crystal; case; functional; remark; removal energy (at the easiest site found, with any ligands taken from the surface) [eV]
Ge(110):H, one H on each top Ge atom, after substituting Br for 2.2 H per nm²; removal of one surface atom as GeBr2(g), 1.36 nm² supercell; RPBE//r²SCAN+rVV10; "not checked against measurements; an upper bound"; 2.28
H-adsorbed GaAs(110) (θ = 1.5 H/nm², initially adsorbate-free surface); removal of one surface atom as GaH(g), 1.35 nm² supercell; HSE06//r²SCAN+rVV10; "not checked against measurements; an upper bound"; 3.42